crystal & space group & case & functional & remark & result \\
\hline
Al2NP & Pmc2_1, #26 & -1.5% uniaxial strain parallel to [010] & PBEsol & - & energy difference ΔE with respect to the unstrained lattice 1.673 meV/atom; uniaxial stress (tension positive) -2.382 GPa \\
gamma-Mg2GeO4 & - & biaxial ε∥ = -2%, (001) plane & rigid-ion Morse (force field) & - & energy difference ΔE with respect to the unstrained lattice 7.186 meV/atom; half-trace of the in-plane stress tensor (compression negative) -5.756 GPa \\
27R-SiC & - & -1.5% uniaxial strain parallel to [1-100] & MEAM (force field) & - & energy difference ΔE with respect to the unstrained lattice 2.642 meV/atom; uniaxial stress (tension positive) -5.418 GPa \\
YSc2AlN4 & Cmmm & +2.4% biaxial strain in the (010) plane & r2SCAN & - & energy difference ΔE with respect to the unstrained lattice 12.52 meV/atom; half-trace of the in-plane stress tensor (compression negative) 7.010 GPa \\
Ca2LaTaO6 & R-3, #148 & (0001) biaxial strain, ε∥ = +1.6%, ε⊥ = 0 & r2SCAN+rVV10 & - & energy difference ΔE with respect to the unstrained lattice 8.166 meV/atom; half-trace of the in-plane stress tensor (compression negative) 5.486 GPa \\
PbCdSn2Se4 & P2/m, #10 & (001) biaxial strain, ε∥ = +1.6%, ε⊥ = 0 & PET-OMAD-S (machine-learned potential) & - & energy difference ΔE with respect to the unstrained lattice 4.647 meV/atom; half-trace of the in-plane stress tensor (compression negative) 1.737 GPa \\
Ga3AlN4 & R3m, #160 & -0.8% uniaxial strain parallel to [11-20] & PBEsol & - & energy difference ΔE with respect to the unstrained lattice 0.647 meV/atom; uniaxial stress (tension positive) -2.333 GPa \\
reidite-type HfSiO4 & - & (110) biaxial strain, ε∥ = +2.4%, ε⊥ = 0 & r2SCAN & - & energy difference ΔE with respect to the unstrained lattice 19.04 meV/atom; half-trace of the in-plane stress tensor (compression negative) 12.29 GPa \\
fcc Cu & - & shear strain of +5.4% between the [001] and [110] directions & r2SCAN & doubtful & energy difference ΔE with respect to the unstrained lattice 9.567 meV/atom \\
α-BeO & - & biaxial ε∥ = +2%, (10-10) plane & WC & - & energy difference ΔE with respect to the unstrained lattice 7.580 meV/atom; half-trace of the in-plane stress tensor (compression negative) 9.169 GPa \\
CaSn2 & P-3m1, #164 & +4.5% uniaxial strain parallel to [11-20] & LAK & - & energy difference ΔE with respect to the unstrained lattice 5.852 meV/atom; uniaxial stress (tension positive) 1.375 GPa \\
Ag2ZnSiO4 & Pc, #7 & biaxial ε∥ = +1.5%, (001) plane & r2SCAN & - & energy difference ΔE with respect to the unstrained lattice 1.976 meV/atom; half-trace of the in-plane stress tensor (compression negative) 1.634 GPa \\
Sr2GeO4 & I4/mmm, #139 & biaxial ε∥ = +1.5%, (001) plane & rigid-ion Morse (force field) & - & energy difference ΔE with respect to the unstrained lattice 3.530 meV/atom; half-trace of the in-plane stress tensor (compression negative) 2.760 GPa \\
CdHg3STe3 & Amm2, #38 & (001) biaxial strain, ε∥ = +1.6%, ε⊥ = 0 & r2SCAN+D4 & - & energy difference ΔE with respect to the unstrained lattice 4.747 meV/atom; half-trace of the in-plane stress tensor (compression negative) 1.409 GPa \\
Tl3TeBr & C2/m & +3% biaxial strain in the (100) plane & SevenNet-l3i5 (machine-learned potential) & - & energy difference ΔE with respect to the unstrained lattice 1.680 meV/atom; half-trace of the in-plane stress tensor (compression negative) 0.187 GPa \\
GeS2 & I-42d & +2.4% biaxial strain in the (110) plane, other dimensions held & PBEsol & - & energy difference ΔE with respect to the unstrained lattice 4.632 meV/atom; half-trace of the in-plane stress tensor (compression negative) 1.252 GPa \\
SrCaO2 & I41/amd & +3% uniaxial strain along [110] & r2SCAN & - & energy difference ΔE with respect to the unstrained lattice 6.718 meV/atom; uniaxial stress (tension positive) 4.577 GPa \\
BaPbLu4O8 & Amm2, #38 & biaxial ε∥ = -1.5%, (001) plane & r2SCAN & - & energy difference ΔE with respect to the unstrained lattice 4.777 meV/atom; half-trace of the in-plane stress tensor (compression negative) -3.519 GPa \\
zircon-type LuVO4 & I41/amd & -1% uniaxial strain along [110] & PBEsol & - & energy difference ΔE with respect to the unstrained lattice 0.304 meV/atom; uniaxial stress (tension positive) -0.766 GPa \\
GaAl2P3 & I-4m2, #119 & biaxial ε∥ = -1%, (001) plane & r2SCAN & - & energy difference ΔE with respect to the unstrained lattice 1.926 meV/atom; half-trace of the in-plane stress tensor (compression negative) -1.484 GPa \\
TlHfS2Cl & P21/m & +3% uniaxial strain along [010], other dimensions held & PET-OMAD-S (machine-learned potential) & - & energy difference ΔE with respect to the unstrained lattice 5.833 meV/atom; uniaxial stress (tension positive) 2.382 GPa \\
CaMgSe2 & P4/mmm & -1.5% biaxial strain in the (100) plane, other dimensions held & optB88-vdW & - & energy difference ΔE with respect to the unstrained lattice 4.642 meV/atom; half-trace of the in-plane stress tensor (compression negative) -2.110 GPa \\
In3Al2AsSb4 & R3m, #160 & (0001) biaxial strain, ε∥ = -1.5%, ε⊥ = 0 & r2SCAN+D4 & - & energy difference ΔE with respect to the unstrained lattice 5.671 meV/atom; half-trace of the in-plane stress tensor (compression negative) -2.019 GPa \\
ilmenite-type CaSnO3 & - & biaxial ε∥ = +1%, (0001) plane & LDA & - & energy difference ΔE with respect to the unstrained lattice 2.482 meV/atom; half-trace of the in-plane stress tensor (compression negative) 3.012 GPa \\